- orthorhombic NdMg5Ni in Cmcm: r²SCAN shear modulus 24 GPa, Young's modulus (Y) 62 GPa
- La7Tl in Fm-3m: r²SCAN shear modulus 13 GPa, Young's modulus (Y) 33 GPa
- hexagonal YScZrPbB3N in P-6m2: r²SCAN shear modulus 94 GPa, Young's modulus (Y) 226 GPa
- CsBa3Ni8Ge2As6 in P4/mmm: r²SCAN shear modulus 23 GPa, Young's modulus (Y) 61 GPa
- monoclinic CuGaSiTe4 in Pc: r²SCAN+rVV10 shear modulus 24 GPa, Young's modulus (Y) 61 GPa
- Na3TeF in Pm-3m: r²SCAN+rVV10 shear modulus 25 GPa, Young's modulus (Y) 60 GPa
- β-GaSe: r²SCAN+rVV10 shear modulus 20 GPa, Young's modulus (Y) 49 GPa
- hexagonal Ti4Si2N3 in P63/mmc: r²SCAN shear modulus 130 GPa, Young's modulus (Y) 324 GPa
- orthorhombic ZrSn3O8 in Pmmm: r²SCAN shear modulus 98 GPa, Young's modulus (Y) 253 GPa
- Ni-stabilized β''-alumina (Na2NiAl10O17): r²SCAN shear modulus 86 GPa, Young's modulus (Y) 218 GPa
- hexagonal CaPd3 in P63/mmc: r²SCAN shear modulus 27 GPa, Young's modulus (Y) 75 GPa
- tetragonal LiMg4RhF12 in I41md: r²SCAN shear modulus 46 GPa, Young's modulus (Y) 119 GPa
- Pr2PtS5 in Pbam: r²SCAN shear modulus 46 GPa, Young's modulus (Y) 116 GPa
- trigonal Fe2Co9Ru in P-3m1: r²SCAN shear modulus 73 GPa, Young's modulus (Y) 196 GPa
- NiHfF7 in P21: r²SCAN+rVV10 shear modulus 54 GPa, Young's modulus (Y) 128 GPa
- TaGa3 in I4/mmm: r²SCAN shear modulus 94 GPa, Young's modulus (Y) 231 GPa
- monoclinic TaW17TcS35 in Cm: r²SCAN+rVV10 shear modulus 40 GPa, Young's modulus (Y) 99 GPa
- cubic Lu4Ge3 in I-43d: r²SCAN shear modulus 52 GPa, Young's modulus (Y) 129 GPa
- rhombohedral BaV(BO3)2 in R-3: r²SCAN+U shear modulus 47 GPa, Young's modulus (Y) 123 GPa
- hexagonal NiCu2Sn3 in P63/mmc: LDA shear modulus 50 GPa, Young's modulus (Y) 130 GPa
- rhombohedral Zr9SiAs8 in R-3: r²SCAN shear modulus 67 GPa, Young's modulus (Y) 170 GPa
- orthorhombic AcTa3O9 in Pnma: r²SCAN shear modulus 100 GPa, Young's modulus (Y) 256 GPa
- trigonal NaTh2S3 in P-3m1: r²SCAN shear modulus 31 GPa, Young's modulus (Y) 79 GPa
- CuAlSi2N4 in I-4: r²SCAN shear modulus 135 GPa, Young's modulus (Y) 339 GPa
- orthorhombic Cu2PdAuO4 in Pnnm: r²SCAN shear modulus 31 GPa, Young's modulus (Y) 86 GPa
- orthorhombic NaPuO3 in Pnma: r²SCAN shear modulus 55 GPa, Young's modulus (Y) 138 GPa
- monoclinic Li29Mg2O(CN2)15(NH2) in Cm: r²SCAN shear modulus 15 GPa, Young's modulus (Y) 41 GPa
- hexagonal Sc3B4Cl in P-6m2: r²SCAN shear modulus 131 GPa, Young's modulus (Y) 299 GPa
- rhombohedral Fe35Ga2Al7Si26 in R-3: r²SCAN shear modulus 161 GPa, Young's modulus (Y) 399 GPa
- trigonal SrCa2GeS4 in P31: r²SCAN shear modulus 29 GPa, Young's modulus (Y) 73 GPa
- orthorhombic Fe2GaV3O12 in Cmcm: r²SCAN+U shear modulus 59 GPa, Young's modulus (Y) 148 GPa
- tetragonal CaBe2N2 in I4/mcm: r²SCAN shear modulus 70 GPa, Young's modulus (Y) 176 GPa